Relaxed structures from a DFT study of a regular N atom near the interface of Si4O5N2 on Si(001)

They can include metastable forms and reference structures, such as a clean host or a free molecule. Learned potentials proposed many of the starting structures, and made any amorphous part.

A reaction's end (H7N22O54Si154, charge +1), relaxed in r2SCAN:
237
Lattice="11.5491 0 0 0 11.5491 0 -0.5436 -0.5228 28.8671" pbc="T T T"
O 10.911 7.299 0.171
O 0.393 11.348 0.301
O 3.302 11.321 0.325
Si 10.299 11.419 0.496
Si 2.196 3.554 0.649
Si 9.296 3.846 0.572
O 5.146 6.022 0.591
Si 4.944 11.251 0.626
Si 4.568 7.533 0.652
Si 5.196 3.281 0.824
Si 9.465 7.448 1.009
Si 2.268 7.584 1.012
Si 1.843 11.348 1.119
Si 9.556 1.788 1.809
O 5.548 8.068 1.841
Si 5.466 5.234 2.035
Si 1.788 5.521 2.017
Si 9.545 9.581 1.958
Si 5.481 1.455 2.136
Si 1.833 1.824 2.229
Si 9.371 5.516 2.232
Si 5.529 9.66 2.286
Si 1.812 9.418 2.376
Si 7.579 1.717 3.262
Si 11.348 1.856 3.407
Si 7.382 5.602 3.418
Si 11.398 5.555 3.424
Si 7.61 9.65 3.389
Si 3.641 5.557 3.503
Si 11.331 9.452 3.509
Si 3.691 1.72 3.629
Si 3.681 9.562 3.737
Si 7.488 3.645 4.732
Si 7.489 7.607 4.703
Si 7.574 -0.07 4.817
Si 11.346 7.495 4.807
Si 11.354 11.445 4.777
Si 3.69 3.682 4.912
Si 11.37 3.699 4.856
Si 3.689 7.509 4.872
Si 3.632 11.443 5.05
Si 9.399 7.528 6.133
Si 9.47 -0.111 6.19
Si 1.736 3.677 6.232
Si 5.635 3.667 6.213
Si 9.406 3.696 6.159
Si 1.724 7.53 6.182
Si 5.631 7.553 6.183
Si 1.655 11.43 6.249
Si 5.649 11.421 6.219
Si 5.638 5.622 7.548
Si 9.409 5.624 7.535
Si 1.692 9.47 7.532
Si 9.436 9.474 7.506
Si 1.712 1.775 7.608
Si 5.615 1.761 7.591
Si 9.445 1.789 7.567
Si 1.732 5.623 7.572
Si 5.608 9.477 7.552
Si 3.667 1.746 8.915
Si 7.527 1.754 8.939
Si 3.685 5.63 8.907
Si 7.524 5.626 8.943
Si 11.343 5.626 8.922
Si 3.633 9.493 8.863
Si 7.532 9.485 8.908
Si 11.343 9.478 8.907
Si 11.354 1.774 8.957
Si 3.665 3.672 10.249
Si 3.641 7.594 10.243
Si -0.184 -0.165 10.313
Si 3.646 -0.174 10.279
Si 7.52 -0.163 10.318
Si -0.185 3.691 10.291
Si 7.51 3.678 10.27
Si -0.188 7.576 10.274
Si 7.525 7.576 10.277
Si 5.557 -0.173 11.65
Si 9.425 3.638 11.612
Si 1.759 3.654 11.634
Si 5.579 3.683 11.613
Si 9.451 7.595 11.637
Si 5.566 7.671 11.589
Si 1.754 -0.178 11.688
Si 9.45 -0.163 11.688
Si 1.734 7.555 11.655
Si 5.485 5.703 12.813
Si 9.459 5.595 12.853
Si 5.534 1.751 12.996
Si 1.739 5.58 12.964
Si 1.738 1.752 13.058
Si 9.435 1.763 13.057
Si 1.794 9.455 13.082
Si 5.608 9.518 13.109
Si 9.445 9.484 13.08
Si 7.459 5.784 14.007
Si -0.227 5.436 14.263
Si 3.678 5.683 14.313
Si -0.19 1.682 14.447
Si 7.455 1.669 14.362
Si 3.666 1.799 14.44
Si -0.158 9.411 14.408
Si 3.707 9.459 14.523
Si 7.551 9.607 14.512
Si 7.14 3.825 15.186
H 8.694 3.97 15.493
Si -0.118 7.355 15.544
Si 7.526 7.529 15.593
Si 3.647 3.806 15.738
Si -0.183 -0.252 15.828
Si 3.728 -0.111 15.821
Si -0.126 3.591 15.84
Si 3.735 7.484 15.879
Si 7.616 -0.041 16.065
Si 9.492 7.085 16.782
Si 9.318 3.818 16.911
Si 5.618 4.483 16.857
Si 1.697 6.896 16.949
Si 1.748 0.168 17.04
H 1.728 1.668 17.043
Si 5.778 6.829 16.974
Si 1.78 4.395 17.098
Si 5.572 -0.054 17.308
N 9.282 5.415 17.442
Si 9.681 -0.037 17.488
O 8.261 2.769 17.625
O 1.368 7.857 18.244
O 5.371 10.108 18.22
N 5.64 1.357 18.397
O 6.078 3.96 18.372
N 9.755 7.642 18.417
O 10.218 1.153 18.53
O 6.284 6.984 18.527
O 9.472 10.244 18.477
Si 6.908 2.576 18.57
O 2.025 3.711 18.569
Si 9.7 6.029 18.979
Si 1.852 -0.053 19.377
Si 9.379 8.945 19.439
O 11.137 5.458 19.463
N 3.572 -0.095 19.611
O 3.42 8.672 19.569
Si 4.434 9.944 19.566
Si 1.812 8.381 19.707
Si 4.546 1.334 19.785
N 1.05 1.491 19.949
Si 7.133 7.062 19.915
Si 10.872 1.334 20.038
O 7.5 2.259 20.024
N 7.796 8.662 20.031
Si 1.934 3.039 20.051
N 8.483 5.926 20.141
N 1.193 9.996 20.073
N 3.492 2.523 20.584
O 1.363 7.103 20.688
O 7.581 -0.318 20.8
Si 0.447 5.707 20.834
O 10.376 9.029 20.766
O 5.414 9.717 20.829
O 10.598 -0.002 20.892
O 10.173 2.526 20.892
O 1.323 4.296 20.977
H 6.131 6.828 20.953
Si 7.018 9.742 21.091
Si 7.094 1.179 21.201
Si -0.104 10.204 21.194
N 5.414 1.199 21.309
Si 9.016 5.655 21.754
N 10.751 5.877 22.038
H 2.988 0.486 22.087
Si 3.927 1.61 22.081
O 8.626 4.16 22.224
Si 9.278 2.687 22.266
O 8.025 1.659 22.424
O 8.095 6.71 22.56
O 7.321 9.28 22.622
O 0.527 10.399 22.679
Si 7.229 7.824 23.339
O 5.642 7.437 23.373
O 3.983 2.047 23.646
O 10.195 2.456 23.561
Si 10.963 6.17 23.733
H 1.21 4.685 23.772
O 10.806 7.754 24.078
Si 1.008 10.908 24.176
H 7.079 4.375 24.348
N 0.862 5.464 24.316
O 3.229 8.101 24.336
O 2.518 -0.049 24.358
O 9.639 5.542 24.453
O 0.061 0.573 24.648
Si 4.706 7.518 24.694
Si 3.59 1.046 24.918
N 7.838 7.754 24.935
Si 10.487 1.684 24.951
N 0.88 9.497 25.128
N 7.109 4.957 25.173
Si 8.384 6.088 25.329
O 4.915 0.27 25.428
O 4.599 6.032 25.374
Si 10.907 8.768 25.35
O 9.791 9.929 25.427
Si 2.199 8.514 25.543
O 9.201 0.934 25.59
N 5.378 8.623 25.829
O 10.983 2.81 25.983
Si 1.351 5.559 25.974
Si 7.059 8.837 26.049
N 7.272 10.558 26.028
O 3.03 1.965 26.124
Si 5.731 5.15 26.171
O 1.807 7.089 26.213
Si 8.899 11.028 26.239
O 2.479 4.481 26.402
Si 5.933 -0.077 26.662
O 10.878 7.928 26.727
O 2.96 9.392 26.654
N 5.098 3.677 26.796
Si 3.404 3.294 27.015
N 0.007 5.269 27.018
N 8.872 6.159 26.952
Si 4.451 9.107 27.178
O 6.493 1.303 27.304
Si -0.396 3.63 27.358
O 6.291 6.041 27.419
Si 10.46 6.523 27.434
O 7.455 8.386 27.565
O 9.229 11.027 27.83
Si 6.082 2.758 27.928
N 5.101 10.542 27.888
Si 7.624 6.798 27.955
O 0.726 2.832 28.192
O 4.367 7.892 28.223
O 9.899 3.612 28.344
O 7.436 3.454 28.472
H 1.207 7.31 28.524
N 3.191 2.983 28.729

A reaction's end (H7N22O54Si154, charge +1), relaxed in r2SCAN:
237
Lattice="11.5491 0 0 0 11.5491 0 -0.5436 -0.5228 28.8671" pbc="T T T"
O 10.91 7.296 0.167
O 3.306 11.328 0.322
O 0.397 11.353 0.299
Si 10.303 11.42 0.496
Si 9.296 3.848 0.57
O 5.153 6.025 0.59
Si 4.948 11.255 0.623
Si 2.196 3.559 0.651
Si 4.574 7.536 0.65
Si 5.197 3.285 0.825
Si 9.465 7.451 1.004
Si 2.273 7.59 1.006
Si 1.848 11.353 1.116
Si 9.559 1.791 1.806
O 5.549 8.071 1.844
Si 5.471 5.238 2.034
Si 1.79 5.529 2.014
Si 9.55 9.583 1.956
Si 5.485 1.459 2.133
Si 1.836 1.829 2.228
Si 9.374 5.52 2.228
Si 5.532 9.664 2.284
Si 1.817 9.423 2.372
Si 7.583 1.723 3.258
Si 11.35 1.861 3.405
Si 7.386 5.608 3.414
Si 11.401 5.563 3.421
Si 7.615 9.655 3.384
Si 3.645 5.564 3.498
Si 11.337 9.458 3.507
Si 3.695 1.727 3.625
Si 3.685 9.569 3.734
Si 7.492 3.652 4.727
Si 7.494 7.614 4.699
Si 7.579 -0.063 4.813
Si 11.373 3.707 4.85
Si 11.352 7.502 4.805
Si 11.36 11.451 4.775
Si 3.694 3.69 4.907
Si 3.694 7.516 4.867
Si 3.637 11.451 5.045
Si 9.403 7.535 6.128
Si 1.663 -0.11 6.246
Si 9.474 -0.103 6.185
Si 1.74 3.687 6.225
Si 5.639 3.676 6.206
Si 9.41 3.704 6.153
Si 1.731 7.537 6.179
Si 5.635 7.559 6.177
Si 5.654 11.43 6.214
Si 5.643 5.629 7.542
Si 9.414 5.632 7.531
Si 1.704 9.479 7.527
Si 5.611 9.485 7.543
Si 9.44 9.481 7.501
Si 1.717 1.788 7.601
Si 5.62 1.772 7.584
Si 9.45 1.798 7.561
Si 1.739 5.631 7.568
Si 3.672 1.764 8.907
Si 7.531 1.766 8.932
Si 11.359 1.784 8.947
Si 3.692 5.636 8.905
Si 7.528 5.632 8.938
Si 11.348 5.633 8.915
Si 3.643 9.501 8.862
Si 7.533 9.495 8.899
Si 11.352 9.49 8.894
Si 3.652 7.598 10.242
Si -0.184 -0.156 10.301
Si 3.645 -0.156 10.265
Si 7.516 -0.152 10.307
Si -0.176 3.699 10.284
Si 3.681 3.684 10.254
Si 7.517 3.687 10.268
Si -0.175 7.59 10.259
Si 7.524 7.586 10.266
Si 5.549 -0.134 11.637
Si 9.435 3.639 11.605
Si 1.767 3.66 11.629
Si 5.596 3.686 11.625
Si 1.742 7.564 11.646
Si 9.458 7.613 11.608
Si 5.576 7.664 11.594
Si 1.754 -0.16 11.673
Si 9.446 -0.144 11.671
Si 9.507 5.617 12.813
Si 5.531 5.702 12.841
Si 5.558 1.765 13.021
Si 1.764 5.59 12.955
Si 1.74 1.759 13.055
Si 9.437 1.765 13.057
Si 1.792 9.472 13.062
Si 5.573 9.544 13.069
Si 9.435 9.497 13.054
Si 7.544 5.721 14.008
Si -0.208 5.418 14.241
Si 3.696 5.667 14.316
Si -0.188 1.708 14.439
Si 7.478 1.721 14.391
Si 3.664 1.809 14.435
Si -0.167 9.462 14.381
Si 3.694 9.476 14.52
Si 7.516 9.685 14.457
Si 7.32 3.853 15.311
Si 7.253 7.572 15.401
Si -0.065 7.382 15.455
Si -0.185 -0.225 15.823
Si 3.729 -0.096 15.823
Si -0.262 3.605 15.843
Si 3.595 3.797 15.751
Si 3.696 7.484 15.861
Si 7.614 -0.021 16.078
H 8.417 7.812 16.471
Si 9.075 3.859 16.754
Si 5.598 4.422 16.816
Si 1.68 6.871 16.941
Si 9.757 7.047 16.904
Si 1.747 0.167 17.042
Si 5.701 6.771 16.961
H 1.727 1.666 17.056
Si 1.697 4.358 17.087
Si 5.571 -0.051 17.321
N 9.318 5.446 17.421
Si 9.691 -0.075 17.5
O 8.312 2.785 17.804
O 1.365 7.855 18.221
O 5.351 10.089 18.199
N 5.656 1.331 18.439
O 6.036 3.945 18.358
O 6.374 6.994 18.44
N 9.9 7.583 18.523
O 9.53 10.166 18.456
O 10.227 1.089 18.554
Si 6.904 2.592 18.626
O 1.984 3.705 18.57
Si 9.7 5.94 19.014
Si 1.846 -0.073 19.379
O 11.116 5.327 19.494
Si 9.437 8.913 19.481
N 3.564 -0.127 19.622
O 3.409 8.642 19.566
Si 4.426 9.913 19.553
Si 1.797 8.356 19.696
Si 4.545 1.297 19.81
Si 7.143 7.046 19.878
N 1.047 1.47 19.958
N 7.832 8.634 20.018
Si 10.868 1.31 20.054
O 7.405 2.307 20.125
Si 1.931 3.018 20.05
N 8.457 5.875 20.14
N 1.183 9.972 20.072
N 3.493 2.502 20.58
O 1.335 7.064 20.655
O 7.565 -0.321 20.782
Si 0.439 5.657 20.841
O 10.381 9.025 20.835
O 5.43 9.666 20.793
O 10.608 -0.016 20.93
O 10.144 2.495 20.897
H 6.101 6.826 20.88
O 1.338 4.266 21.003
Si 7.032 9.724 21.064
Si 7.056 1.159 21.244
Si -0.085 10.197 21.223
N 5.376 1.129 21.357
Si 8.996 5.621 21.762
N 10.736 5.856 22.038
H 2.909 0.507 22.102
Si 3.89 1.595 22.093
O 8.61 4.13 22.243
Si 9.257 2.652 22.275
O 8.013 1.615 22.461
O 8.07 6.689 22.545
O 7.328 9.265 22.598
O 0.569 10.395 22.694
Si 7.223 7.817 23.327
O 5.634 7.441 23.364
O 10.194 2.438 23.56
O 3.96 2.048 23.654
Si 10.958 6.165 23.729
H 1.191 4.666 23.778
O 10.81 7.751 24.072
Si 1.023 10.903 24.195
H 7.076 4.37 24.346
N 0.857 5.46 24.312
O 3.225 8.101 24.338
O 2.533 -0.064 24.387
O 9.632 5.541 24.448
O 0.072 0.569 24.657
Si 4.704 7.52 24.69
Si 3.594 1.047 24.931
N 7.835 7.751 24.922
Si 10.493 1.677 24.954
N 0.88 9.492 25.141
N 7.104 4.955 25.169
Si 8.378 6.087 25.325
Si 10.907 8.762 25.348
O 4.93 0.283 25.428
O 4.598 6.033 25.371
O 9.79 9.923 25.422
O 9.21 0.93 25.599
Si 2.199 8.508 25.551
N 5.379 8.626 25.822
O 10.992 2.809 25.979
Si 1.348 5.553 25.97
Si 7.06 8.837 26.039
N 7.276 10.558 26.024
O 3.032 1.958 26.141
Si 5.728 5.15 26.167
O 1.806 7.081 26.213
Si 8.903 11.022 26.239
O 2.477 4.475 26.396
Si 5.942 -0.073 26.663
O 10.875 7.921 26.723
O 2.962 9.383 26.663
N 5.097 3.677 26.795
N 8.869 6.157 26.947
Si 3.403 3.295 27.019
N 0.006 5.264 27.016
Si 4.458 9.108 27.176
O 6.502 1.305 27.31
Si -0.395 3.626 27.356
O 6.29 6.043 27.414
Si 10.457 6.517 27.43
O 7.457 8.386 27.555
O 9.231 11.016 27.831
Si 6.083 2.76 27.928
Si 7.623 6.799 27.95
N 5.105 10.545 27.885
O 0.725 2.832 28.196
O 4.384 7.894 28.224
O 9.894 3.606 28.334
O 7.433 3.461 28.477
H 1.207 7.316 28.52
N 3.191 2.992 28.733

A reaction's end (H7N22O54Si154, charge +1), relaxed in r2SCAN:
237
Lattice="11.5491 0 0 0 11.5491 0 -0.5436 -0.5228 28.8671" pbc="T T T"
O 10.915 7.295 0.161
O 0.399 11.35 0.298
O 3.307 11.324 0.323
Si 10.305 11.418 0.496
Si 9.299 3.843 0.567
O 5.157 6.026 0.591
Si 4.949 11.253 0.625
Si 2.198 3.557 0.653
Si 4.576 7.535 0.652
Si 5.199 3.283 0.824
Si 9.471 7.446 1.004
Si 2.275 7.586 1.01
Si 1.849 11.35 1.117
Si 9.562 1.788 1.807
O 5.556 8.072 1.84
Si 5.475 5.235 2.035
Si 1.794 5.525 2.018
Si 9.553 9.579 1.956
Si 5.488 1.457 2.134
Si 1.839 1.826 2.23
Si 9.38 5.515 2.228
Si 5.536 9.664 2.285
Si 1.82 9.42 2.374
Si 7.586 1.719 3.26
Si 11.354 1.858 3.407
Si 7.391 5.603 3.416
Si 11.405 5.557 3.424
Si 7.619 9.652 3.387
Si 3.65 5.56 3.501
Si 11.34 9.453 3.508
Si 3.699 1.723 3.627
Si 3.689 9.565 3.736
Si 7.497 3.647 4.731
Si 7.498 7.609 4.702
Si 7.583 -0.067 4.816
Si 11.355 7.497 4.807
Si 11.364 11.446 4.778
Si 3.7 3.685 4.91
Si 11.379 3.701 4.855
Si 3.699 7.512 4.869
Si 3.642 11.447 5.048
Si 9.407 7.531 6.132
Si 9.478 -0.107 6.188
Si 1.746 3.681 6.231
Si 5.643 3.67 6.212
Si 9.415 3.699 6.158
Si 1.735 7.533 6.181
Si 5.639 7.556 6.182
Si 1.668 11.434 6.249
Si 5.657 11.425 6.218
Si 5.648 5.625 7.547
Si 9.419 5.628 7.535
Si 1.71 9.473 7.529
Si 5.616 9.482 7.55
Si 9.445 9.477 7.505
Si 1.725 1.78 7.608
Si 5.624 1.765 7.591
Si 9.455 1.792 7.566
Si 1.745 5.627 7.571
Si 3.678 1.753 8.92
Si 7.536 1.758 8.939
Si 3.697 5.632 8.91
Si 7.533 5.629 8.943
Si 11.354 5.631 8.919
Si 3.646 9.496 8.869
Si 7.539 9.49 8.904
Si 11.359 9.485 8.897
Si 11.366 1.779 8.953
Si -0.174 -0.162 10.306
Si 3.652 -0.168 10.284
Si 7.525 -0.16 10.316
Si -0.173 3.696 10.288
Si 3.684 3.679 10.258
Si 7.52 3.682 10.27
Si -0.17 7.587 10.264
Si 3.662 7.595 10.25
Si 7.532 7.582 10.272
Si 9.437 3.64 11.607
Si 1.77 3.658 11.634
Si 5.598 3.687 11.626
Si 1.748 7.561 11.65
Si 9.466 7.611 11.616
Si 5.586 7.66 11.605
Si 1.755 -0.169 11.693
Si 5.562 -0.16 11.653
Si 9.46 -0.155 11.677
Si 9.485 5.615 12.821
Si 5.542 5.697 12.848
Si 5.555 1.757 13.008
Si 1.764 5.589 12.958
Si 1.738 1.762 13.066
Si 9.44 1.761 13.05
Si 1.799 9.458 13.082
Si 5.61 9.525 13.102
Si 9.449 9.493 13.069
Si 7.533 5.774 14.032
Si -0.217 5.437 14.233
Si 3.7 5.675 14.312
Si 7.473 1.708 14.368
Si 3.671 1.804 14.434
Si -0.16 9.422 14.405
Si -0.197 1.709 14.451
Si 3.712 9.467 14.525
Si 7.553 9.644 14.5
Si 7.339 3.848 15.263
Si -0.101 7.346 15.526
Si 7.513 7.565 15.567
Si 3.619 3.8 15.739
Si -0.185 -0.238 15.82
Si 3.73 -0.102 15.824
Si -0.223 3.635 15.84
Si 3.732 7.484 15.871
Si 7.617 -0.015 16.062
Si 9.091 3.752 16.71
Si 5.629 4.436 16.784
Si 9.493 7.192 16.752
Si 5.772 6.8 16.941
Si 1.7 6.881 16.947
Si 1.745 0.173 17.036
H 1.726 1.672 17.048
Si 1.736 4.377 17.083
Si 5.573 -0.048 17.317
Si 9.679 -0.039 17.478
N 9.092 5.415 17.47
H 8.081 5.538 17.626
O 8.307 2.707 17.761
O 1.353 7.853 18.232
O 5.363 10.105 18.22
O 6.095 3.96 18.328
N 5.639 1.344 18.431
N 9.753 7.637 18.42
O 10.243 1.113 18.537
O 6.373 6.925 18.48
O 9.468 10.226 18.455
Si 6.901 2.572 18.604
O 1.993 3.702 18.559
Si 9.704 6.046 19.013
Si 1.841 -0.059 19.371
O 11.132 5.44 19.426
Si 9.375 8.955 19.445
N 3.557 -0.108 19.621
O 3.412 8.66 19.56
Si 4.422 9.937 19.562
Si 1.802 8.375 19.693
Si 4.535 1.317 19.805
Si 7.127 7.074 19.915
Si 10.864 1.319 20.045
N 1.042 1.48 19.959
Si 1.923 3.025 20.04
N 7.789 8.671 20.027
O 7.412 2.312 20.105
N 8.478 5.934 20.15
N 1.181 9.985 20.064
N 3.483 2.521 20.582
O 1.348 7.089 20.668
O 7.556 -0.302 20.803
Si 0.441 5.692 20.817
O 10.37 9.021 20.768
O 5.404 9.7 20.824
O 10.594 -0.014 20.91
O 10.144 2.503 20.894
H 6.099 6.844 20.926
O 1.306 4.284 20.965
Si 7.006 9.752 21.09
Si 7.051 1.184 21.242
Si -0.103 10.195 21.197
N 5.372 1.159 21.349
Si 9.004 5.645 21.767
N 10.743 5.869 22.021
H 2.91 0.516 22.095
Si 3.885 1.61 22.091
O 8.611 4.151 22.225
Si 9.256 2.671 22.271
O 8.003 1.648 22.459
O 8.077 6.711 22.549
O 7.317 9.283 22.617
O 0.54 10.38 22.678
Si 7.221 7.829 23.338
O 5.636 7.442 23.368
O 10.185 2.458 23.561
O 3.954 2.051 23.655
Si 10.964 6.17 23.72
H 1.191 4.667 23.769
O 10.81 7.755 24.062
Si 1.012 10.9 24.175
H 7.074 4.375 24.34
N 0.859 5.46 24.304
O 3.226 8.104 24.336
O 2.521 -0.061 24.37
O 9.631 5.548 24.431
O 0.06 0.569 24.626
Si 4.703 7.521 24.693
Si 3.586 1.043 24.927
Si 10.49 1.679 24.946
N 7.836 7.755 24.929
N 0.878 9.494 25.13
N 7.105 4.958 25.164
Si 8.38 6.088 25.322
Si 10.905 8.764 25.342
O 4.92 0.274 25.423
O 4.598 6.033 25.37
O 9.789 9.925 25.42
Si 2.197 8.511 25.545
O 9.207 0.931 25.592
N 5.378 8.625 25.826
O 11 2.8 25.977
Si 1.349 5.552 25.964
Si 7.059 8.838 26.047
N 7.274 10.559 26.025
O 3.029 1.954 26.14
Si 5.729 5.149 26.166
O 1.805 7.082 26.205
Si 8.902 11.024 26.238
O 2.476 4.472 26.388
Si 5.936 -0.075 26.659
O 10.876 7.918 26.713
O 2.958 9.385 26.659
N 5.097 3.676 26.792
N 8.872 6.154 26.943
Si 3.403 3.293 27.016
N 0.006 5.261 27.008
Si 4.453 9.108 27.178
O 6.496 1.305 27.302
Si -0.392 3.623 27.354
O 6.293 6.041 27.411
Si 10.46 6.515 27.426
O 7.459 8.384 27.559
O 9.234 11.02 27.828
Si 6.082 2.759 27.927
N 5.102 10.544 27.883
Si 7.627 6.795 27.95
O 0.728 2.833 28.196
O 4.377 7.892 28.222
O 9.894 3.603 28.327
O 7.435 3.456 28.473
H 1.213 7.307 28.522
N 3.193 2.992 28.731

A reaction's end (H7N22O54Si154, charge +1), relaxed in HSE06:
237
Lattice="11.5491 0 0 0 11.5491 0 -0.5436 -0.5228 28.8671" pbc="T T T"
O 10.917 7.281 0.159
O 3.306 11.322 0.34
O 0.398 11.355 0.322
Si 10.307 11.418 0.515
Si 9.303 3.832 0.567
O 5.16 6.033 0.611
Si 4.946 11.25 0.629
Si 2.198 3.568 0.666
Si 4.58 7.54 0.674
Si 5.185 3.294 0.83
Si 9.478 7.445 0.996
Si 2.28 7.585 1.035
Si 1.85 11.354 1.132
Si 9.572 1.789 1.822
O 5.557 8.076 1.861
Si 5.475 5.24 2.048
Si 1.804 5.526 2.042
Si 9.564 9.575 1.965
Si 5.487 1.462 2.133
Si 1.849 1.831 2.239
Si 9.389 5.513 2.223
Si 5.54 9.668 2.294
Si 1.824 9.425 2.388
Si 7.59 1.722 3.259
Si 11.364 1.863 3.416
Si 7.402 5.602 3.416
Si 11.409 5.56 3.431
Si 7.628 9.653 3.388
Si 3.658 5.566 3.517
Si 11.345 9.455 3.52
Si 3.708 1.727 3.635
Si 3.696 9.572 3.745
Si 7.508 3.648 4.731
Si 7.511 7.61 4.697
Si 7.594 -0.062 4.812
Si 11.365 7.498 4.813
Si 11.373 11.451 4.781
Si 3.712 3.689 4.918
Si 11.388 3.706 4.862
Si 3.709 7.519 4.877
Si 3.651 11.453 5.055
Si 9.416 7.535 6.131
Si 9.488 -0.101 6.187
Si 1.758 3.687 6.235
Si 5.659 3.674 6.213
Si 9.423 3.703 6.159
Si 1.745 7.537 6.184
Si 5.657 7.559 6.177
Si 5.673 11.43 6.213
Si 1.675 -0.11 6.251
Si 5.665 5.631 7.543
Si 9.43 5.633 7.533
Si 1.721 9.479 7.529
Si 5.638 9.486 7.539
Si 9.456 9.483 7.498
Si 1.737 1.784 7.608
Si 5.642 1.768 7.587
Si 9.466 1.797 7.565
Si 1.758 5.633 7.574
Si 3.67 9.501 8.85
Si 3.696 1.756 8.909
Si 7.551 1.762 8.937
Si 11.377 1.784 8.949
Si 3.716 5.641 8.904
Si 7.547 5.638 8.942
Si 11.365 5.64 8.916
Si 7.555 9.498 8.899
Si 11.366 9.492 8.892
Si 3.707 3.684 10.243
Si 3.683 7.608 10.235
Si -0.161 -0.157 10.3
Si 3.685 -0.168 10.264
Si 7.544 -0.155 10.313
Si -0.159 3.703 10.278
Si 7.534 3.688 10.262
Si -0.164 7.596 10.26
Si 7.546 7.593 10.268
Si 9.452 3.648 11.597
Si 1.792 3.67 11.61
Si 5.615 3.691 11.619
Si 1.767 7.585 11.624
Si 9.474 7.625 11.618
Si 5.6 7.676 11.597
Si 1.788 -0.18 11.655
Si 5.585 -0.159 11.65
Si 9.475 -0.151 11.678
Si 9.483 5.62 12.812
Si 5.555 5.708 12.826
Si 1.799 5.612 12.917
Si 1.795 1.751 13.007
Si 5.586 1.76 13.002
Si 9.456 1.775 13.042
Si 1.819 9.471 13.07
Si 5.631 9.532 13.107
Si 9.461 9.503 13.078
Si 7.531 5.796 14.029
Si -0.185 5.517 14.182
Si 3.715 5.703 14.289
Si -0.135 1.667 14.373
Si 7.498 1.704 14.382
Si 3.695 1.804 14.417
Si -0.135 9.436 14.395
Si 3.725 9.476 14.517
Si 7.566 9.638 14.518
Si 7.268 3.858 15.23
Si -0.1 7.381 15.538
Si 0.062 3.645 15.634
Si 7.546 7.553 15.583
Si 3.635 3.818 15.692
Si -0.176 -0.224 15.814
Si 3.73 -0.091 15.818
Si 3.761 7.493 15.86
Si 7.608 -0.012 16.081
H 10.27 3.264 16.495
Si 8.803 3.931 16.849
Si 5.595 4.47 16.79
Si 9.501 7.092 16.771
Si 5.798 6.816 16.946
Si 1.724 6.904 16.927
Si 1.747 0.197 17.031
H 1.724 1.697 17.022
Si 1.813 4.418 17.09
Si 5.551 -0.036 17.336
N 9.327 5.418 17.416
Si 9.674 -0.032 17.478
O 8.2 2.791 17.859
O 1.388 7.836 18.234
O 5.329 10.114 18.216
O 5.951 3.957 18.338
N 9.761 7.635 18.407
O 9.489 10.227 18.44
O 10.209 1.133 18.531
N 5.594 1.336 18.466
O 1.998 3.699 18.547
O 6.314 6.973 18.494
Si 6.787 2.607 18.674
Si 9.708 6.023 18.967
Si 1.823 -0.059 19.368
Si 9.386 8.945 19.42
O 11.136 5.457 19.462
N 3.53 -0.123 19.637
O 3.411 8.654 19.581
Si 4.411 9.931 19.571
Si 1.806 8.368 19.7
Si 4.499 1.293 19.84
N 1.022 1.488 19.939
Si 7.144 7.079 19.891
Si 10.845 1.316 20.04
Si 1.909 3.032 20.037
N 7.798 8.685 20.008
N 1.175 9.981 20.046
N 8.486 5.933 20.126
O 7.297 2.357 20.17
N 3.459 2.512 20.593
O 1.352 7.099 20.683
O 7.528 -0.282 20.826
Si 0.438 5.705 20.83
O 10.373 9.019 20.751
O 5.41 9.699 20.813
O 10.6 -0.025 20.891
O 10.107 2.472 20.905
H 6.133 6.852 20.924
O 1.309 4.292 20.96
Si 7.01 9.753 21.079
Si -0.104 10.185 21.185
Si 6.996 1.189 21.283
N 5.317 1.125 21.387
Si 9.007 5.65 21.744
N 10.742 5.878 22.032
H 2.834 0.541 22.111
Si 3.836 1.608 22.11
O 8.622 4.156 22.216
Si 9.229 2.666 22.282
O 7.961 1.663 22.483
O 8.076 6.702 22.544
O 7.313 9.269 22.602
O 0.543 10.371 22.665
Si 7.215 7.819 23.325
O 5.63 7.439 23.369
O 10.152 2.439 23.574
O 3.926 2.049 23.67
Si 10.95 6.168 23.727
H 1.205 4.693 23.753
O 10.795 7.748 24.082
Si 1.005 10.887 24.165
N 0.846 5.457 24.308
O 3.227 8.089 24.343
O 2.505 -0.061 24.38
H 7.072 4.372 24.35
O 9.623 5.544 24.437
O 0.041 0.547 24.608
Si 4.705 7.514 24.697
Si 3.573 1.037 24.939
N 7.821 7.751 24.922
Si 10.482 1.66 24.951
N 0.878 9.481 25.123
N 7.105 4.955 25.173
Si 8.374 6.092 25.318
O 4.907 0.264 25.427
O 4.608 6.031 25.377
Si 10.906 8.754 25.357
Si 2.194 8.495 25.547
O 9.785 9.907 25.459
O 9.213 0.914 25.617
N 5.371 8.621 25.833
O 11.016 2.769 25.983
Si 1.341 5.541 25.962
Si 7.051 8.834 26.044
N 7.269 10.555 26.038
O 3.036 1.949 26.157
Si 5.734 5.148 26.175
O 1.802 7.068 26.207
Si 8.898 11.012 26.264
O 2.471 4.463 26.385
Si 5.923 -0.082 26.662
O 10.895 7.907 26.726
O 2.952 9.363 26.665
N 5.095 3.68 26.803
N 8.873 6.165 26.936
Si 3.401 3.295 27.022
N -0.002 5.246 27.004
Si 4.447 9.099 27.186
O 6.468 1.3 27.308
Si -0.4 3.608 27.351
O 6.302 6.033 27.422
Si 10.462 6.506 27.424
O 7.454 8.38 27.555
Si 6.069 2.753 27.936
Si 7.633 6.797 27.944
N 5.091 10.538 27.888
O 9.224 11.012 27.855
O 0.709 2.844 28.228
O 4.375 7.9 28.247
O 9.87 3.581 28.3
O 7.42 3.428 28.507
H 1.218 7.29 28.544
N 3.185 3.005 28.736
